α-cristobalite SiO₂(101) surface with 4.9 single silanol groups per nm², C atom (in C12H15Hf; bonded to 3 C and Hf; one of 2 alike) of the adsorbed product of the step O-Hf(MeCp)2(OMe)* → O-HfH(MeCp)2* + H2C=O (earlier: Hf(MeCp)2Me(OMe) binds at O-H and loses Me as CH4), coverage 0.61 per nm² | r2SCAN on r2SCAN+rVV10 geometries (remark: the product may have lower forms) | Bader charge of C (ground state): -0.14 e | Bader charge of C (with the core hole, counting its charge): -1.25 e | adsorbate's gain of Bader electrons with the core hole (which overstates the charge transfer): 0.09
bare Ru(0001), C atom (bonded to 3 H and Al, and to Ru of the surface; one of 2 alike) of intact adsorbed AlMe2Cl, coverage 0.99 per nm² | r2SCAN on r2SCAN+rVV10 geometries (remark: at best metastable, as a reacted form is lower) | Bader charge of C (ground state): -0.71 e | Bader charge of C (with the core hole, counting its charge): -1.38 e | adsorbate's gain of Bader electrons with the core hole (which overstates the charge transfer): 0.53
hydroxylated (1̄11) face of monoclinic-phase HfO₂ bearing 2.3 terminal and 2.3 bridging OH groups per square nanometer, C atom (bonded to 3 H and C) of intact adsorbed EtI, coverage 0.76 per nm² | r2SCAN on r2SCAN+rVV10 geometries | Bader charge of C (ground state): 0.11 e | Bader charge of C (with the core hole, counting its charge): -1.11 e | adsorbate's gain of Bader electrons with the core hole (which overstates the charge transfer): 0.09
clean Si(100)-p(2×2) surface with asymmetric dimers, C atom (bonded to 2 H, C and S) of intact adsorbed BuSH, coverage 0.85 per nm² | r2SCAN on r2SCAN+rVV10 geometries | Bader charge of C (ground state): -0.14 e
α-Al₂O₃ (0001) (hydroxylated, bridging OH: 15.3 nm⁻²), C atom (in C6H17HfN2O; bonded to 3 H and N; one of 2 alike) of the adsorbed product of the step O-Hf(NEtMe)3* + H2O → O-Hf(NEtMe)2(OH)* + HNEtMe (earlier: Hf(NEtMe)4 binds at O-H and loses NEtMe as HNEtMe), coverage 0.73 per nm² | r2SCAN on r2SCAN+rVV10 geometries (remark: the product may have lower forms) | Bader charge of C (ground state): 0.42 e | Bader charge of C (with the core hole, counting its charge): -0.74 e | adsorbate's gain of Bader electrons with the core hole (which overstates the charge transfer): 0.11 | range of the initial-state C 1s shifts over the like atoms (highest less lowest): 0.10 eV
bare Mo(110) slab, C atom (bonded to 2 C and N, and to Mo of the surface) of intact adsorbed aniline, coverage 0.89 per nm² | r2SCAN on r2SCAN+rVV10 geometries | Bader charge of C (ground state): 0.16 e | Bader charge of C (with the core hole, counting its charge): -0.87 e | adsorbate's gain of Bader electrons with the core hole (which overstates the charge transfer): 0.88